* ordered FeGa₀.₅Al₀.₅ [#225], neutral gallium-site vacancy (VGa), supercell size: 32 atoms, reference: pure elements: PET-OMat-S (machine-learned potential) E_form 1.8 eV